Simulation summary

compound & system & functional & remark & result \\
\hline
wurtzite CdS (P63mc) with Cl on 6.25% of the S sites (1.2×10²¹ cm⁻³) & periodic array of neutral dopants, at the undoped r2SCAN+rVV10 lattice & r2SCAN meta-GGA & not checked against measurements & mean linear eigenstrain of the cell 0.581 %; strain along the c axis if the cell were allowed to relax 0.759 %; lattice strain perpendicular to the c axis upon cell relaxation 0.492 %; relative change in lattice parameter per unit dopant concentration 4.65 Å^3; calculated lattice-strain component of ΔE_g upon doping -0.048 eV \\
a-InGaZnO (In:Ga:Zn = 3:1:1) & metal with a share of the trapped electrons at an O vacancy holding one H (charge -1; with two electrons trapped on metals) & HSE06 on r2SCAN geometries & such values missed their lab check, which had only other elements; a learned potential made the glass; most sites may ionize in a larger cell; some sites include a lasting rearrangement of the glass; most sites are probably less stable than at charge +1 & site-averaged magnitude of C_Q for ¹¹⁵In (33 sites with In in that position) 286 MHz; smallest absolute ¹¹⁵In quadrupole coupling constant C_Q among 33 sites where the atom is In 63 MHz; magnitude of the ¹¹⁵In NQCC C_Q, highest of 33 In-occupied sites 539 MHz; ¹¹⁵In C_Q magnitude std. dev. (1σ, 33 In sites) 93 MHz; ¹¹⁵In C_Q magnitude (mean of the 7 sites with 3 O neighbors) 302 MHz; ¹¹⁵In C_Q magnitude (mean of the 21 sites with 4 O neighbors) 291 MHz \\
m-hafnium oxide & complex formed by Nb replacing Hf and Al replacing Hf, ground-state configuration in each charge state & DD-r2SCAN & the pair may not be bound; not checked against measurements & Ω_rel for q = -2 with E_F at the valence-band maximum 0.7 Å^3; Ω_rel for q = -2 with E_F at the conduction-band minimum -1.8 Å^3 \\
additional nickel atom in the amorphous Nb2O5 matrix & charge state +2, averaged over cells & PBEsol on r2SCAN geometries & not checked against measurements; a learned potential made the glass & diffusion barrier for 10 Å of travel starting at the global-minimum site 1.27 eV \\